Relaxed structures from a DFT study of Si on Ga's site at the perfect screw dislocation in GaP (F-43m)

They can include metastable forms and reference structures, such as a clean host or a free molecule. Learned potentials proposed many of the starting structures, and made any amorphous part.

The defect in the dipole's cell (Ga287P288Si, charge +1), relaxed in r2SCAN:
576
Lattice="20.4179 -18.8984 1.9269 19.8643 18.8984 -1.9277 0 0 15.4207" pbc="T T T"
Ga 28.945 9.835 -0.937
P 13.309 8.985 -0.715
P 26.707 9.09 -0.721
Ga 13.304 6.625 -0.645
Ga 15.533 9.786 -0.572
Ga 24.451 13.033 -0.572
P 17.794 5.89 -0.481
P 24.48 5.949 -0.538
Ga 20.014 6.699 -0.465
P 20.006 9.059 -0.507
Ga 22.231 9.866 -0.544
P 15.533 12.147 -0.54
P 22.223 12.227 -0.486
Ga 17.753 12.956 -0.454
Ga 17.822 3.532 -0.34
P 17.732 15.316 -0.313
Ga 19.945 16.136 -0.285
Ga 39.159 0.387 0.023
P 19.871 18.491 -0.028
Ga 5.565 0.458 0.098
Ga 28.824 0.535 0.188
P 24.699 -3.519 0.377
Ga 13.577 -2.843 0.369
P 5.475 2.805 0.371
Ga 34.603 3.473 0.406
Ga 26.921 -2.718 0.464
P 32.378 2.624 0.556
Ga 7.7 3.553 0.61
Ga 11.35 -6.054 0.742
P 11.395 -3.736 0.662
P 7.7 5.925 0.713
P 29.222 -6.68 0.811
Ga 30.08 6.683 0.865
P 30.083 9.044 0.943
Ga 9.932 6.668 1.03
P 9.938 9.037 0.951
P 9.09 -6.704 1.073
Ga 31.442 -5.917 1.151
P 31.426 -3.517 1.234
P 27.831 5.987 1.184
Ga 12.177 9.782 1.167
Ga 25.589 9.882 1.243
P 12.237 2.679 1.296
Ga 27.819 3.658 1.251
P 14.437 5.858 1.327
P 25.591 12.248 1.31
Ga 16.662 6.657 1.424
Ga 23.359 6.731 1.397
P 16.655 9.019 1.373
P 23.358 9.09 1.368
Ga 18.879 9.825 1.422
Ga 14.406 12.929 1.373
P 4.555 -3.501 1.52
Ga 33.672 -2.813 1.521
Ga 6.768 -2.664 1.452
P 10.303 -0.554 1.503
P 25.616 2.811 1.52
Ga 14.452 3.495 1.471
P 21.139 5.921 1.471
P 18.869 12.185 1.469
Ga 21.091 12.995 1.465
P 18.947 2.742 1.624
Ga 21.158 3.562 1.607
P 21.059 15.352 1.617
P 33.528 -0.461 1.828
Ga 12.441 0.353 1.847
Ga 25.581 0.455 1.813
P 23.417 -0.377 1.92
Ga 2.2 0.42 1.927
Ga 19.029 0.389 1.901
Ga 35.78 0.359 1.928
P 16.825 -0.434 1.951
P 6.686 -0.326 2.006
P 19.227 -16.156 2.2
Ga 21.443 -15.337 2.217
P 21.34 -3.545 2.206
Ga 16.887 -2.791 2.192
Ga 23.552 -2.726 2.242
P 14.674 -3.606 2.316
P 35.733 2.706 2.29
Ga 4.363 3.585 2.311
P 21.416 -12.977 2.351
Ga 16.94 -12.249 2.394
Ga 23.639 -12.174 2.425
P 16.932 -9.886 2.445
Ga 19.158 -9.077 2.398
P 19.149 -6.715 2.351
Ga 14.684 -5.965 2.444
Ga 21.37 -5.905 2.356
P 14.71 -13.06 2.487
P 23.636 -9.809 2.453
P 25.863 -6.642 2.511
P 28.121 -3.495 2.519
Ga 10.197 -2.802 2.499
Ga 25.86 -9.007 2.583
P 8.825 2.885 2.623
Ga 31.24 3.471 2.607
Ga 12.458 -9.111 2.652
P 12.461 -6.756 2.667
Ga 28.103 -5.879 2.685
P 31.207 5.842 2.722
Ga 8.744 0.563 2.897
Si 28.858 0.565 2.911
Ga 28.949 9.853 2.92
P 11.078 5.871 3.023
P 32.6 -6.756 3.076
Ga 7.964 -5.864 3.06
P 28.959 2.809 3.148
Ga 11.078 3.497 3.121
P 13.297 9.02 3.144
P 26.712 9.096 3.143
P 7.988 -3.487 3.22
Ga 30.323 -2.822 3.212
Ga 13.306 6.651 3.214
Ga 26.705 6.738 3.151
P 24.48 5.952 3.32
P 20.004 9.051 3.347
Ga 15.529 9.798 3.283
Ga 22.228 9.859 3.311
P 15.521 12.161 3.316
Ga 24.449 13.025 3.277
P 34.815 -3.608 3.428
Ga 24.49 3.597 3.443
P 17.788 5.878 3.374
Ga 20.009 6.691 3.389
P 22.223 12.219 3.366
Ga 17.745 12.964 3.403
Ga 3.408 -2.725 3.506
P 15.588 2.702 3.457
Ga 17.809 3.517 3.517
P 17.716 15.325 3.547
Ga 37.03 -2.793 3.554
P 22.284 2.779 3.554
Ga 19.931 16.142 3.576
P 26.871 -0.292 3.719
P 3.265 -0.379 3.836
P 20.152 -0.406 3.85
P 36.962 -0.436 3.797
Ga 15.631 0.356 3.82
Ga 22.339 0.427 3.824
Ga 39.17 0.387 3.847
P 19.844 18.497 3.84
P 13.384 -0.46 3.92
Ga 5.447 0.426 3.919
Ga 32.58 0.377 3.884
P 22.565 -16.124 4.122
P 18.01 -3.582 4.131
Ga 20.221 -2.761 4.105
Ga 18.095 -15.378 4.158
P 24.71 -3.48 4.23
Ga 13.525 -2.81 4.223
P 30.405 -0.531 4.2
P 5.487 2.797 4.228
P 18.068 -13.017 4.3
Ga 20.293 -12.205 4.286
P 20.285 -9.841 4.327
P 22.507 -6.665 4.308
Ga 18.03 -5.942 4.272
Ga 26.937 -2.681 4.31
Ga 34.603 3.499 4.278
P 24.76 -12.954 4.358
Ga 15.812 -9.114 4.389
Ga 22.512 -9.033 4.365
P 15.81 -6.753 4.356
Ga 24.735 -5.857 4.396
Ga 13.586 -12.281 4.459
Ga 26.984 -12.169 4.529
P 13.586 -9.922 4.529
P 26.984 -9.809 4.534
P 11.279 -3.511 4.498
P 32.378 2.687 4.456
Ga 7.69 3.671 4.506
Ga 11.3 -5.906 4.591
P 7.684 6.003 4.582
P 29.228 -6.7 4.672
Ga 30.074 6.667 4.716
Ga 29.221 -9.064 4.754
P 9.94 9.049 4.809
P 30.079 9.032 4.789
P 9.081 -6.678 4.934
Ga 9.937 6.683 4.884
Ga 31.485 -6.041 4.992
P 27.845 5.911 5.031
P 31.525 -3.711 5.066
Ga 12.175 9.798 5.051
Ga 25.578 9.887 5.096
P 12.225 2.631 5.18
Ga 27.826 3.546 5.174
P 14.431 5.841 5.178
P 16.654 9.015 5.223
P 23.354 9.086 5.224
P 25.576 12.244 5.169
Ga 14.402 12.932 5.242
Ga 6.787 -2.7 5.28
Ga 14.445 3.47 5.334
P 21.135 5.921 5.326
Ga 16.657 6.651 5.278
Ga 23.354 6.727 5.255
Ga 18.879 9.824 5.274
P 18.873 12.186 5.319
Ga 21.097 12.998 5.316
P 4.562 -3.515 5.368
Ga 33.718 -2.84 5.37
P 25.605 2.81 5.383
Ga 8.717 0.521 5.514
P 18.946 2.742 5.474
Ga 21.156 3.564 5.46
P 21.069 15.359 5.464
P 33.757 -0.484 5.691
P 16.821 -0.441 5.746
Ga 19.015 0.387 5.724
Ga 25.718 0.476 5.674
P 6.579 -0.375 5.793
P 23.505 -0.365 5.756
Ga 2.19 0.42 5.813
Ga 35.92 0.363 5.781
Ga 12.353 0.317 5.915
Ga 16.878 -2.795 6.031
P 19.226 -16.158 6.051
Ga 21.442 -15.343 6.067
P 14.667 -3.614 6.138
P 21.351 -3.537 6.066
Ga 23.565 -2.714 6.108
P 35.756 2.704 6.139
P 21.418 -12.982 6.204
P 19.154 -6.709 6.21
Ga 21.377 -5.899 6.214
Ga 4.359 3.584 6.151
Ga 16.944 -12.239 6.251
Ga 23.641 -12.176 6.279
P 16.936 -9.878 6.305
P 23.633 -9.814 6.307
Ga 19.162 -9.071 6.255
Ga 14.681 -5.973 6.283
P 14.716 -13.041 6.355
Ga 25.861 -9.025 6.433
P 25.854 -6.659 6.361
P 28.091 -3.512 6.359
P 8.821 2.761 6.413
Ga 12.453 -9.117 6.472
P 12.453 -6.758 6.462
Ga 28.084 -5.884 6.53
P 30.403 -0.543 6.537
Ga 31.179 3.517 6.519
Ga 10.197 -2.896 6.567
P 31.207 5.878 6.587
Ga 28.945 9.835 6.772
Ga 7.944 -5.876 6.928
Ga 30.334 -2.876 6.877
P 10.291 -0.571 6.909
P 11.065 5.866 6.873
P 32.589 -6.736 6.985
Ga 11.039 3.498 6.95
Ga 26.701 6.738 6.976
P 13.307 8.989 6.992
P 26.707 9.091 6.982
P 7.949 -3.514 7.107
P 28.964 2.77 7.068
Ga 13.304 6.628 7.064
Ga 15.532 9.788 7.137
Ga 24.451 13.033 7.138
P 17.795 5.889 7.23
P 24.481 5.944 7.172
Ga 20.015 6.698 7.247
P 20.007 9.058 7.204
Ga 22.231 9.866 7.167
P 15.53 12.15 7.169
P 22.224 12.227 7.224
P 34.802 -3.606 7.314
P 15.614 2.709 7.317
Ga 24.487 3.589 7.32
Ga 17.752 12.958 7.255
Ga 37.017 -2.793 7.424
Ga 3.422 -2.717 7.354
P 22.277 2.777 7.406
Ga 17.823 3.531 7.371
P 17.73 15.317 7.396
Ga 19.943 16.137 7.425
Ga 32.485 0.333 7.538
Ga 22.337 0.422 7.644
P 3.347 -0.368 7.694
P 20.13 -0.402 7.688
P 26.724 -0.37 7.675
P 36.948 -0.44 7.708
Ga 15.792 0.366 7.67
Ga 39.15 0.386 7.731
P 19.868 18.491 7.678
P 13.642 -0.487 7.757
Ga 5.565 0.458 7.808
P 22.559 -16.121 7.981
Ga 18.104 -15.37 8.013
P 17.995 -3.574 7.983
Ga 20.208 -2.757 7.954
Ga 28.854 0.534 7.965
Ga 20.296 -12.206 8.139
Ga 18.023 -5.935 8.126
P 24.704 -3.515 8.091
Ga 13.577 -2.843 8.079
P 5.475 2.805 8.081
Ga 34.592 3.475 8.118
P 18.073 -13.014 8.154
P 24.761 -12.952 8.216
P 20.286 -9.845 8.181
Ga 15.807 -9.102 8.245
Ga 22.51 -9.04 8.221
P 15.799 -6.74 8.212
P 22.501 -6.678 8.164
Ga 26.924 -2.701 8.184
Ga 13.582 -12.249 8.32
Ga 24.726 -5.877 8.252
P 32.367 2.638 8.278
Ga 7.7 3.554 8.32
Ga 26.981 -12.149 8.413
P 13.573 -9.883 8.386
P 26.985 -9.791 8.402
P 11.395 -3.736 8.372
P 7.7 5.926 8.423
P 29.221 -6.674 8.524
Ga 11.35 -6.055 8.452
Ga 29.226 -9.048 8.612
Ga 30.079 6.691 8.58
Ga 9.932 6.67 8.739
P 9.937 9.038 8.66
P 30.084 9.051 8.654
P 9.09 -6.704 8.781
Ga 31.437 -5.895 8.86
P 27.826 6.007 8.885
Ga 12.176 9.785 8.873
P 31.413 -3.492 8.951
P 12.238 2.679 9.006
Ga 27.823 3.682 8.971
P 14.437 5.859 9.035
Ga 25.59 9.88 8.951
P 25.592 12.246 9.019
Ga 16.662 6.658 9.134
Ga 23.362 6.73 9.108
P 16.655 9.02 9.082
P 23.359 9.089 9.078
Ga 18.879 9.825 9.131
Ga 14.404 12.933 9.082
P 4.555 -3.502 9.23
Ga 33.664 -2.803 9.231
Ga 6.768 -2.664 9.162
P 10.304 -0.554 9.214
P 25.624 2.8 9.237
Ga 14.452 3.496 9.18
P 21.141 5.919 9.181
P 18.869 12.186 9.178
Ga 21.091 12.995 9.175
P 18.948 2.742 9.334
Ga 21.159 3.559 9.32
P 21.058 15.353 9.326
P 33.511 -0.453 9.536
Ga 25.578 0.432 9.543
P 23.405 -0.381 9.624
Ga 2.197 0.42 9.636
Ga 12.442 0.353 9.557
Ga 19.033 0.389 9.61
Ga 35.766 0.362 9.637
P 16.828 -0.433 9.66
P 6.686 -0.326 9.716
P 19.224 -16.157 9.91
Ga 21.441 -15.338 9.927
P 21.335 -3.548 9.914
Ga 16.887 -2.79 9.901
P 14.675 -3.604 10.026
Ga 23.545 -2.728 9.954
P 35.729 2.708 9.999
Ga 4.362 3.584 10.021
P 21.415 -12.978 10.061
Ga 16.94 -12.248 10.104
Ga 23.639 -12.174 10.134
Ga 19.157 -9.078 10.108
P 19.147 -6.716 10.06
Ga 21.367 -5.907 10.066
P 14.71 -13.056 10.198
P 16.932 -9.886 10.155
P 23.635 -9.81 10.163
P 25.864 -6.641 10.223
Ga 14.685 -5.963 10.154
P 28.126 -3.484 10.238
Ga 10.198 -2.802 10.209
Ga 25.861 -9.006 10.293
P 8.825 2.884 10.334
Ga 31.219 3.503 10.339
Ga 12.46 -9.106 10.363
P 12.462 -6.752 10.377
Ga 28.102 -5.865 10.397
P 31.223 5.869 10.434
Ga 8.745 0.563 10.607
Ga 28.877 0.57 10.59
Ga 28.95 9.856 10.631
P 11.078 5.871 10.733
P 32.597 -6.752 10.781
Ga 7.965 -5.864 10.77
P 28.966 2.888 10.846
Ga 11.078 3.497 10.831
P 7.988 -3.488 10.93
Ga 13.306 6.651 10.922
Ga 26.707 6.742 10.863
P 13.297 9.019 10.851
P 26.713 9.1 10.855
Ga 30.332 -2.798 10.959
P 24.483 5.952 11.031
Ga 15.528 9.799 10.992
Ga 22.229 9.859 11.021
P 15.521 12.162 11.024
Ga 24.45 13.022 10.988
P 34.812 -3.604 11.136
Ga 24.497 3.595 11.15
P 17.788 5.878 11.084
Ga 20.01 6.691 11.099
P 20.005 9.051 11.057
P 22.223 12.219 11.076
Ga 17.745 12.965 11.112
Ga 3.408 -2.726 11.216
P 15.589 2.703 11.166
Ga 17.809 3.517 11.227
Ga 37.027 -2.791 11.263
P 22.288 2.779 11.266
P 17.716 15.326 11.255
Ga 19.932 16.143 11.285
P 3.264 -0.38 11.545
P 36.962 -0.434 11.502
P 26.821 -0.329 11.453
Ga 15.633 0.357 11.53
Ga 22.34 0.425 11.533
P 19.845 18.498 11.548
P 13.387 -0.459 11.63
P 20.152 -0.406 11.561
Ga 5.446 0.425 11.629
Ga 32.578 0.358 11.616
Ga 39.17 0.388 11.555
P 22.564 -16.124 11.831
P 18.01 -3.581 11.841
Ga 20.22 -2.761 11.815
Ga 18.091 -15.379 11.868
P 24.691 -3.503 11.94
Ga 13.527 -2.809 11.933
P 5.486 2.796 11.938
P 18.066 -13.018 12.01
Ga 20.291 -12.207 11.996
P 20.282 -9.845 12.037
P 22.499 -6.675 12.018
Ga 18.031 -5.94 11.983
Ga 26.9 -2.67 12.005
P 30.438 -0.545 11.981
Ga 34.602 3.499 11.989
P 24.759 -12.955 12.068
Ga 15.816 -9.108 12.099
Ga 22.508 -9.039 12.075
P 15.812 -6.749 12.066
Ga 24.723 -5.869 12.106
Ga 13.594 -12.265 12.17
Ga 26.984 -12.17 12.239
P 13.592 -9.91 12.24
P 26.983 -9.811 12.244
P 11.28 -3.51 12.208
P 32.382 2.683 12.161
Ga 7.69 3.67 12.216
Ga 11.301 -5.904 12.301
P 7.683 6.002 12.292
P 29.229 -6.702 12.381
Ga 30.076 6.674 12.425
Ga 29.219 -9.065 12.463
P 9.941 9.046 12.518
P 30.081 9.037 12.502
P 9.082 -6.675 12.645
Ga 9.936 6.681 12.594
Ga 31.489 -6.057 12.708
P 31.536 -3.735 12.786
P 27.845 5.927 12.753
Ga 12.177 9.787 12.763
Ga 25.579 9.886 12.809
P 12.225 2.631 12.89
Ga 27.834 3.56 12.852
P 14.431 5.841 12.888
P 16.654 9.016 12.932
P 23.354 9.087 12.935
P 25.576 12.243 12.881
Ga 6.787 -2.701 12.99
Ga 14.445 3.471 13.044
P 21.136 5.921 13.036
Ga 16.657 6.651 12.987
Ga 23.355 6.728 12.963
Ga 18.879 9.824 12.984
P 18.873 12.186 13.028
Ga 14.406 12.927 12.953
Ga 21.097 12.998 13.026
P 4.563 -3.517 13.078
Ga 33.72 -2.845 13.084
P 25.615 2.811 13.092
Ga 8.716 0.52 13.224
P 18.946 2.742 13.185
Ga 21.157 3.563 13.169
P 21.069 15.359 13.174
P 33.787 -0.488 13.405
Ga 19.017 0.387 13.436
Ga 25.701 0.468 13.352
P 6.578 -0.375 13.503
P 16.822 -0.441 13.458
P 23.493 -0.367 13.478
Ga 2.191 0.42 13.522
Ga 35.939 0.365 13.495
Ga 12.354 0.317 13.626
Ga 16.879 -2.795 13.742
P 19.226 -16.158 13.759
Ga 21.442 -15.343 13.777
P 14.668 -3.613 13.85
P 21.346 -3.539 13.777
Ga 23.558 -2.718 13.813
P 35.761 2.705 13.847
P 21.417 -12.983 13.914
P 19.152 -6.71 13.921
Ga 21.374 -5.901 13.924
Ga 4.359 3.584 13.861
Ga 16.945 -12.238 13.962
Ga 23.64 -12.177 13.99
P 16.936 -9.877 14.015
P 23.631 -9.816 14.017
Ga 19.161 -9.072 13.966
Ga 14.682 -5.971 13.994
P 14.719 -13.039 14.064
Ga 25.86 -9.028 14.143
P 25.852 -6.664 14.07
P 28.086 -3.519 14.058
P 8.82 2.76 14.123
Ga 12.455 -9.113 14.183
P 12.454 -6.754 14.173
Ga 28.082 -5.886 14.238
Ga 31.2 3.508 14.21
Ga 10.197 -2.896 14.278
P 30.448 -0.584 14.284
P 31.208 5.871 14.294
Ga 7.945 -5.876 14.639
Ga 30.335 -2.916 14.594
P 10.291 -0.571 14.62
P 11.065 5.865 14.584
P 32.595 -6.751 14.697
Ga 11.039 3.497 14.661
Ga 26.702 6.737 14.693
P 7.949 -3.514 14.818
P 28.972 2.772 14.774
P 34.809 -3.611 15.025
P 15.614 2.709 15.028
Ga 24.486 3.595 15.014
Ga 37.022 -2.795 15.135
Ga 3.422 -2.718 15.064
P 22.278 2.778 15.117
Ga 32.518 0.314 15.25
P 3.347 -0.368 15.404
P 20.129 -0.401 15.405
P 26.712 -0.385 15.383
P 36.961 -0.441 15.421
Ga 15.791 0.367 15.381
Ga 22.334 0.424 15.359
P 13.642 -0.487 15.467
P 22.559 -16.122 15.69
Ga 18.108 -15.369 15.723
P 17.995 -3.574 15.695
Ga 20.208 -2.756 15.666
Ga 18.023 -5.935 15.838
P 18.075 -13.013 15.865
P 24.761 -12.953 15.926
Ga 20.297 -12.205 15.85
P 20.286 -9.845 15.892
Ga 22.51 -9.041 15.931
P 15.799 -6.74 15.923
P 22.5 -6.679 15.874
Ga 13.583 -12.251 16.028
Ga 15.807 -9.102 15.956
Ga 24.724 -5.881 15.96
Ga 26.981 -12.15 16.124
P 13.573 -9.885 16.096
P 26.984 -9.793 16.113
Ga 29.226 -9.053 16.322
